Computed values

We ran VASP (PBE, initial state) on Cl–Si–CH2–Si–Cl dimers at +1.2% strain and found that its right-atom Si 2p core level shift is 0.43 eV.
When the HO–Si(μ-NH)Si–H dimer unit is calculated with VASP (PBE, initial state), the right-atom Si 2p core level shift is 0.26 eV.
We ran VASP (PBE, half hole) on the H3C–Si–Si–H dimer with S inserted into the dimer bond and found that its right-atom Si 2p core level shift is 0.59 eV.
When the mixed FSi–SiBr dimer structure (ε = +2%) is calculated with r2SCAN ΔSCF with a full core hole, the right-atom Si 2p core level shift is 0.65 eV.
When the F–Si(O)–CH2–Si–Cl dimer under +2% strain is calculated with VASP (PBE, half hole), the right-atom Si 2p core level shift is 1.02 eV.
We ran VASP (PBE, half hole) on a surface of Cl–Si(O)–CH2–Si–OH dimers strained by +1.2% and found that its right-atom Si 2p core level shift is 0.82 eV.
We ran r2SCAN ΔSCF with a full core hole on the HS–Si(O)–Si–F surface dimer at +0.5% strain and found that its right-atom Si 2p core level shift is 1.04 eV.
When H–Si–CH2–Si–CH3 dimers at +0.5% strain is calculated with VASP (PBE, half hole), the right-atom Si 2p core level shift is 0.67 eV.
When the F–Si(O)(O)–Si–H dimer structure subjected to +1% applied strain is calculated with r2SCAN ΔSCF with a full core hole, the right-atom Si 2p core level shift is 0.45 eV.
We ran VASP (PBE, half hole) on the +1.5%-strained surface terminated by HS–Si–Si(CH2)–CH3 dimers and found that its right-atom Si 2p core level shift is 0.06 eV.
We ran VASP (PBE, initial state) on the NC-Si(O)-NH-Si-CH3 dimer configuration at an applied strain of +1% and found that its right-atom Si 2p core level shift is 0.06 eV.
We ran Quantum ESPRESSO (PBE, equivalent core) on the Si–S–Si(NH) dimer terminated by H at both ends, at a strain of +1% and found that its right-atom Si 2p core level shift is 0.82 eV.